DFT results

At the PBEsol level, a neutral H interstitial in Au8In (space group C2/m) (27-atom cell) shows an electronic density of states near the Fermi level (within about 0.4 eV) of 0.291 states/eV per atom.
According to r2SCAN+rVV10, a Bi$_\text{Sn}$ center in PbSnS$_{3}$ (lead tin sulfide) (space group No. 62) (1 in every 8 substituted) has a lattice parameter along the a axis of 8.766 Å, a lattice constant b of 3.839 Å, a c of 14.09 Å, a mean dopant–neighbour distance over the 6 closest atoms of 2.719 Å and a volumetric strain based on volume per atom of 0.821 %.
According to r2SCAN, a Rh$_\text{Sn}^{0}$ center (site 1 of 3) in Ba$_{2}$RhIr$_{3}$Sn$_{4}$ intermetallic (space group No. 115) (30-atom cell, μ$_{i}$ = μ$_{i}$(pure element)) has an energy of formation of 1.47 eV.
According to PBEsol, La5InSe4 (space group I4/m) has an elastic modulus C$_{33}$ of 167.8 GPa, an elastic modulus C$_{44}$ of 17.61 GPa, a ν (Hill average) of 0.289, an isotropic aggregate V$_{P}$ of 4.135 km/s, a transverse elastic wave velocity in the polycrystal of 2.251 km/s and a Debye temperature from elastic constants of 244.5 K.